Simulation summary

| compound | symmetry | case | method | result |
|---|---|---|---|---|
| C12H9NOS2 | P21/c | at 2 GPa | HSE06+D3 | calculated bandgap energy 3.4 eV |
| monoclinic Pb$_6$S$_2$SeTe$_3$ | C2/m, No. 12 | - | r2SCAN meta-GGA | shortest bond length from Pb to its first coordination sphere 3.027 Å; maximum distance from Pb to its first-shell neighbors 3.258 Å |
| orthorhombic NiPt | Amm2, No. 38 | -0.5% [001] uniaxial strain | PBEsol+DMFT | largest lasting magnetic moment of any d shell in the paramagnetic regime 0.455 μB; largest instantaneous d-shell moment m$_{inst}$ 1.066 μB; quasiparticle mass enhancement 1.798 |
| tetragonal V$_7$Pd$_9$ | I4/mmm, No. 139 | - | HSE06 hybrid DFT | N(E) within ~0.4 eV of E$_F$ 0.657 states/eV per atom |